Experimentally, SrRuO3 (orthorhombic, Pnma) has a density of 6.484 g/cm³. DFT-PBEsol gives SrRuO3 in I4/mcm an a-axis lattice constant of 5.489 angstrom, a unit-cell parameter c of 7.911 angstrom, a theoretical density of 6.597 g cm⁻³, a mean nearest-neighbour (NN) spacing of 2.086 angstrom, a shortest Ru nearest-neighbour distance of 1.973 angstrom and a maximum distance from Ru to its first-shell neighbors of 1.978 angstrom.
Measurements on unstrained LiNbO3 (trigonal, R3c) find a density of 4.64 g/cm³ (X-ray density). DFT-PBE predicts that LiNbO3 in C2/m (+1% biaxial strain in the (001) plane) has an a-axis lattice constant of 5.142 angstrom, a cell length b of 9.858 angstrom, a unit-cell parameter c of 5.171 angstrom, a theoretical density of 3.786 g cm⁻³, a mean nearest-neighbour (NN) spacing of 1.969 angstrom and a shortest O nearest-neighbour distance of 1.948 angstrom.